Computed values

Q: What does r2SCAN give for CuCd2GaSe4 in I-4?
A: The lowest zone-centre optic mode frequency (negative when imaginary) is 48.47 cm⁻¹.

Q: What does PBE0-1/3 give for Ga2AlAsS3 in Cm?
A: The atomic volume is 22.5 A^3/atom.

Task: estimate the PET-OMAD-S (machine-learned potential) result for Ga2AlP2N in I-4m2.
Answer: isotropic shear modulus μ (Hill approximation) 50.80 GPa, Hill-averaged Young's modulus 130.9 GPa, second-order elastic constant C11 180.4 GPa, second-order elastic constant C12 44.91 GPa, second-order elastic constant C13 82.59 GPa and second-order elastic constant C33 144.2 GPa

Task: estimate the r2SCAN result for In2SbS in P4/mmm.
Answer: atomic volume 25.3 A^3/atom

Q: What does HSE06 give for TiV2S4Se2 in P-3m1 (remark: doubtful: it includes the strain energy of another functional's geometry)?
A: The E_form is -1.11 eV per atom.

Task: estimate the HSE06 result for SrLaAg2Si2 in P-3m1.
Answer: calculated bandgap 0.00 eV

Task: estimate the HSE06 result for Cs2Sn2PSb in P3m1.
Answer: E_form -0.33 eV per atom

Task: estimate the PBEsol result for Cs2PtF2Br2 in Pmm2.
Answer: atomic volume 30.8 A^3/atom

Q: What does PBEsol give for Na2BaSrSb2 in P-4m2 (on the lattice of Na2BaSrAs2)?
A: The calculated direct band gap is 1.242 eV.

Task: estimate the CHGNet 0.3.0 (machine-learned potential) result for SrVO2 in R-3m (at the lattice parameters of CaVO2) (remark: without LO-TO splitting).
Answer: highest Γ-point phonon frequency 448 cm⁻¹

Q: What does HSE06 give for Sc2InC in R3m?
A: The calculated bandgap is 0.00 eV.

Task: estimate the PET-OMat-S (machine-learned potential) result for Mn2Co3In in Cmmm.
Answer: B_0 154 GPa

Task: estimate the PET-OMAD-S (machine-learned potential) result for MgAg2Cu in I4/mmm.
Answer: B_0 93 GPa

Task: estimate the WC result for Pb2CdSn2S5 in R-3m.
Answer: E_form -0.58 eV per atom

Q: What does LDA give for PtRhCuAl3 in I4/mmm?
A: The density of states within about 0.4 eV of the Fermi energy is 0.379 states/eV per atom.

Task: estimate the AM05 result for In3AlN2Sb2 in Pmm2 (remark: doubtful: it includes the strain energy of another functional's geometry).
Answer: E_form 0.12 eV per atom

Task: estimate the r2SCAN result for ScAgCuIn in F-43m (+2% (001) biaxial strain) (remark: without LO-TO splitting).
Answer: highest Γ-point phonon frequency 218 cm⁻¹

Q: What does mBEEF give for ZnSiN2 in I-42d (+2% (110) biaxial strain)?
A: The strain energy is 11.92 meV/atom and the average in-plane normal stress (+ tensile, − compressive) is 8.787 GPa.

Task: estimate the r2SCAN result for AlSc4Zr in P4/mmm.
Answer: density of states within about 0.2 eV of the Fermi energy 1.117 states/eV per atom, orientationally averaged unscreened plasma frequency 2.782 eV, basal-plane Drude plasma energy ħω_p 3.131 eV, intraband plasma frequency ω_p (E ∥ c) 1.903 eV, direction-averaged resistivity scaling figure of merit (ρ_0λ) 17.07 10⁻¹⁶ Ω m² and ρ_0λ within the basal plane 14.45 10⁻¹⁶ Ω m²

Q: What does r2SCAN give for BaPbSe2 in P6_3/mmc?
A: The electron effective mass m* is 0.25 mₑ.

Task: estimate the HSE06 result for Cs2PtCl2Br2 in Pmm2.
Answer: E_form -1.47 eV per atom

Task: estimate the AM05 result for SnSi4Ge2C in Pm (-1% (001) biaxial strain).
Answer: density of states within about 0.2 eV of the Fermi energy 0.134 states/eV per atom

Task: estimate the PBEsol result for MgHgSeTe in Cm.
Answer: atomic volume 30.7 A^3/atom

Q: What does r2SCAN give for Ba2SrAs2O8 in R-3m (remark: without LO-TO splitting)?
A: The highest Γ-point phonon frequency is 875 cm⁻¹.

Q: What does LMBJ give for AlSnTe3 in P-31m?
A: The calculated bandgap is 0.80 eV.

Task: estimate the SevenNet-0 (machine-learned potential) result for Pb3Se4 in Pbam.
Answer: B_0 17 GPa

Task: estimate the MACE-MPA-0 (machine-learned potential) result for LuRhPt in Imma.
Answer: atomic volume 18.1 A^3/atom

Task: estimate the RS-DDH result for AlGeP in P3m1.
Answer: calculated direct band gap 1.588 eV

Task: estimate the PBEsol result for In2Sc3P3N2 in C2/m.
Answer: atomic volume 16.7 A^3/atom

Q: What does r2SCAN give for RhAsS in P2_13?
A: The lowest zone-centre optic mode frequency (negative when imaginary) is 146.2 cm⁻¹, the average ε_∞ is 16.80, the direction-averaged n(0) is 4.099 and the birefringence (n_e − n_o) is 0.000.

Task: estimate the PBEsol result for ordered Ge0.5Si2.5C in Amm2.
Answer: density of states within about 0.2 eV of the Fermi energy 0.148 states/eV per atom

Task: estimate the PBEsol result for Cu2CdSiS2Se2 in C2.
Answer: orientationally averaged effective hole mass (harmonic average) 0.331 mₑ, isotropic shear modulus μ (Hill approximation) 28.10 GPa, Hill-averaged Young's modulus 75.18 GPa, Poisson's ratio (Voigt–Reuss–Hill average) 0.338, longitudinal sound speed in the polycrystalline material 4.776 km/s and polycrystalline shear wave velocity 2.363 km/s